Calculated properties

Formula & System & Functional & Remark & Result \\
\hline
cluster of 4 Co atoms on the clean W termination of WC(0001) & most stable three-dimensional or standing geometry & r2SCAN+rVV10 & - & shortest Co-Co distance within the cluster 2.34 Å; shortest distance to a surface W atom 2.45 Å; net Bader charge on the cluster -0.60 e; net Hirshfeld spin moment on the cluster 7.3 μB; adhesion energy against the free cluster frozen in this shape (positive if bound) 9.87 eV \\
clean TiC(100) surface with an adsorbed Co_3 cluster & most stable three-dimensional or standing geometry & r2SCAN+rVV10 & its magnetic state differs between methods & shortest Co-Co distance within the cluster 2.33 Å; shortest distance to a surface C atom 1.95 Å; net Bader charge on the cluster 0.50 e; net Hirshfeld spin moment on the cluster 6.0 μB; adhesion energy against the free cluster frozen in this shape (positive if bound) 5.00 eV \\
a 3-atom Co cluster on bare InP(110) & lowest form found, including any reaction with the surface & r2SCAN+rVV10 & an atom lies within the surface; it reacts with the surface, and a lower structure may well be missing & shortest Co-Co distance within the cluster 2.49 Å; shortest distance to a surface P atom 2.14 Å; net Bader charge on the cluster 0.50 e; net Hirshfeld spin moment on the cluster 3.0 μB; adhesion energy against the free cluster frozen in this shape (positive if bound) 8.03 eV \\
Co_n cluster (n = 6) adsorbed on a 1T-phase PtSe2 monolayer & most stable three-dimensional or standing geometry & r2SCAN+rVV10 & - & shortest Co-Co distance within the cluster 2.34 Å; shortest distance to a surface Se atom 2.38 Å; net Bader charge on the cluster 1.47 e; net Hirshfeld spin moment on the cluster 12.0 μB; adhesion energy against the free cluster frozen in this shape (positive if bound) 5.45 eV \\
Co_6 cluster supported on a MoSe2 monolayer & lowest-energy 2D structure, lying flat & r2SCAN+rVV10 & the flat form isn't level & shortest Co-Co distance within the cluster 2.29 Å; shortest distance to a surface Se atom 2.28 Å; net Bader charge on the cluster 0.88 e; net Hirshfeld spin moment on the cluster 12.2 μB; adhesion energy against the free cluster frozen in this shape (positive if bound) 4.29 eV \\
a 6-atom Co cluster on bare Si(100), with buckled dimers (p(2×2)) & lowest flat-lying form & r2SCAN+rVV10 & an atom lies within the surface; its magnetic state differs between methods; the flat form isn't level & shortest Co-Co distance within the cluster 2.32 Å; shortest distance to a surface Si atom 2.22 Å; net Hirshfeld spin moment on the cluster 8.4 μB; adhesion energy against the free cluster frozen in this shape (positive if bound) 13.82 eV \\
cobalt cluster containing 2 atoms, supported on aluminum(111) & lowest-energy 2D structure, lying flat & r2SCAN+rVV10 & - & shortest Co-Co distance within the cluster 2.43 Å; shortest distance to a surface Al atom 2.29 Å; net Hirshfeld spin moment on the cluster 3.3 μB; adhesion energy against the free cluster frozen in this shape (positive if bound) 5.13 eV \\
3-atom Co cluster on the TiN(111) surface terminated with a monolayer of O substituting for the next N layer & most stable three-dimensional or standing geometry & r2SCAN+rVV10 & an idealized termination & shortest Co-Co distance within the cluster 2.28 Å; shortest distance to a surface O atom 2.03 Å; net Bader charge on the cluster 1.54 e; net Hirshfeld spin moment on the cluster 6.8 μB; adhesion energy against the free cluster frozen in this shape (positive if bound) 4.15 eV \\
Co_6 cluster supported on a WS2 monolayer & most stable three-dimensional or standing geometry & r2SCAN+rVV10 & - & shortest Co-Co distance within the cluster 2.34 Å; shortest distance to a surface S atom 2.10 Å; net Bader charge on the cluster 1.08 e; net Hirshfeld spin moment on the cluster 11.7 μB; adhesion energy against the free cluster frozen in this shape (positive if bound) 4.07 eV \\
2-atom Co cluster on bare NiSi(010), in the setting Pnma, whose b is the shortest axis & most stable structure found, including reactions with the surface & r2SCAN+rVV10 & may include a change of the surface itself; it reacts with the surface, and a lower structure may well be missing; the thin slab distorts; the surface is metastable, as it has a lower form & shortest Co-Co distance within the cluster 2.87 Å; shortest distance to a surface Si atom 2.21 Å; net Bader charge on the cluster -0.34 e; net Hirshfeld spin moment on the cluster 2.6 μB; adhesion energy against the free cluster frozen in this shape (positive if bound) 8.73 eV \\
Co_n cluster (n = 3) adsorbed on a 1T-phase HfS2 monolayer & lowest-energy 2D structure, lying flat & r2SCAN+rVV10 & - & shortest Co-Co distance within the cluster 2.44 Å; shortest distance to a surface S atom 2.12 Å; net Bader charge on the cluster 0.80 e; net Hirshfeld spin moment on the cluster 3.5 μB; adhesion energy against the free cluster frozen in this shape (positive if bound) 6.69 eV \\
cobalt cluster containing 4 atoms, supported on copper(100) & lowest-energy 2D structure, lying flat & r2SCAN+rVV10 & - & shortest Co-Co distance within the cluster 2.39 Å; shortest distance to a surface Cu atom 2.40 Å; net Bader charge on the cluster 0.38 e; net Hirshfeld spin moment on the cluster 8.2 μB; adhesion energy against the free cluster frozen in this shape (positive if bound) 8.81 eV \\
Co_3/(2×2)-O/Ru(0001) (θ_O = 0.25 ML, O at hcp sites) & lowest-energy 2D structure, lying flat & r2SCAN+rVV10 & the program warned about an electronic state; the slab's magnetism may be an artefact & shortest Co-Co distance within the cluster 2.34 Å; shortest distance to a surface O atom 1.95 Å; net Bader charge on the cluster 1.13 e; net Hirshfeld spin moment on the cluster 6.1 μB; adhesion energy against the free cluster frozen in this shape (positive if bound) 7.69 eV \\
a 2-atom Co cluster on α-cristobalite SiO2(101) with 4.9 Si-CH3 per nm² & lowest heaped or upright form & r2SCAN+rVV10 & - & shortest Co-Co distance within the cluster 2.17 Å; shortest distance to a surface O atom 2.04 Å; net Bader charge on the cluster 0.05 e; net Hirshfeld spin moment on the cluster 4.0 μB; adhesion energy against the free cluster frozen in this shape (positive if bound) 0.94 eV \\
Co_6 cluster on an h-BN monolayer & most stable three-dimensional or standing geometry & r2SCAN+rVV10 & - & shortest Co-Co distance within the cluster 2.26 Å; shortest distance to a surface N atom 2.07 Å; net Bader charge on the cluster 0.40 e; net Hirshfeld spin moment on the cluster 12.3 μB; adhesion energy against the free cluster frozen in this shape (positive if bound) 1.26 eV \\
cobalt cluster containing 4 atoms, supported on iridium(111) & most stable three-dimensional or standing geometry & r2SCAN+rVV10 & - & shortest Co-Co distance within the cluster 2.29 Å; shortest distance to a surface Ir atom 2.46 Å; net Bader charge on the cluster 1.07 e; net Hirshfeld spin moment on the cluster 8.7 μB; adhesion energy against the free cluster frozen in this shape (positive if bound) 9.32 eV \\
Co_2 supported on bare W2N(001) with the tetragonal β-Mo2N structure & most stable structure found, including reactions with the surface & PBEsol & it reacts with the surface, and a lower structure may well be missing; the surface is metastable, as it has a lower form & shortest Co-Co distance within the cluster 2.42 Å; shortest distance to a surface N atom 1.81 Å; net Bader charge on the cluster -0.71 e; net Hirshfeld spin moment on the cluster 0.0 μB; adhesion energy against the free cluster frozen in this shape (positive if bound) 9.48 eV \\
Co_4 on clean β-Si3N4(0001) & most stable three-dimensional or standing geometry & r2SCAN+rVV10 & an atom lies within the surface; the surface is metastable, as it has a lower form & shortest Co-Co distance within the cluster 2.34 Å; shortest distance to a surface N atom 1.90 Å; net Bader charge on the cluster 1.89 e; net Hirshfeld spin moment on the cluster 9.1 μB; adhesion energy against the free cluster frozen in this shape (positive if bound) 11.12 eV \\
cobalt cluster containing 2 atoms, supported on titanium(0001) & lowest-energy 2D structure, lying flat & PBEsol & includes a change of the slab's own moment; the program warned about an electronic state; the slab's magnetism may be an artefact; its magnetic state differs between methods & shortest Co-Co distance within the cluster 2.57 Å; shortest distance to a surface Ti atom 2.17 Å; net Hirshfeld spin moment on the cluster 0.0 μB; adhesion energy against the free cluster frozen in this shape (positive if bound) 9.58 eV \\
a 6-atom Co cluster on bare TaC(100) & lowest flat-lying form & r2SCAN+rVV10 & - & shortest Co-Co distance within the cluster 2.36 Å; shortest distance to a surface C atom 1.86 Å; net Bader charge on the cluster 0.19 e; net Hirshfeld spin moment on the cluster 11.0 μB; adhesion energy against the free cluster frozen in this shape (positive if bound) 13.24 eV \\
a 2-atom Co cluster on bare ZrN(100) & lowest flat-lying form & r2SCAN+rVV10 & - & shortest Co-Co distance within the cluster 2.24 Å; shortest distance to a surface N atom 1.86 Å; net Bader charge on the cluster -0.55 e; net Hirshfeld spin moment on the cluster 3.2 μB; adhesion energy against the free cluster frozen in this shape (positive if bound) 4.70 eV \\
cobalt cluster containing 6 atoms, supported on platinum(111) & most stable three-dimensional or standing geometry & r2SCAN+rVV10 & includes a change of the slab's own moment & shortest Co-Co distance within the cluster 2.19 Å; shortest distance to a surface Pt atom 2.48 Å; net Bader charge on the cluster 1.88 e; net Hirshfeld spin moment on the cluster 13.4 μB; adhesion energy against the free cluster frozen in this shape (positive if bound) 13.25 eV \\
a 6-atom Co cluster on bare β-Mo2N(001) & lowest heaped or upright form & PBEsol & the program warned about an electronic state & shortest Co-Co distance within the cluster 2.17 Å; shortest distance to a surface N atom 1.82 Å; net Bader charge on the cluster -0.35 e; net Hirshfeld spin moment on the cluster 7.9 μB; adhesion energy against the free cluster frozen in this shape (positive if bound) 12.99 eV \\
cobalt cluster containing 4 atoms, supported on silver(111) & most stable three-dimensional or standing geometry & r2SCAN+rVV10 & - & shortest Co-Co distance within the cluster 2.27 Å; shortest distance to a surface Ag atom 2.60 Å; net Bader charge on the cluster 0.48 e; net Hirshfeld spin moment on the cluster 8.5 μB; adhesion energy against the free cluster frozen in this shape (positive if bound) 5.39 eV \\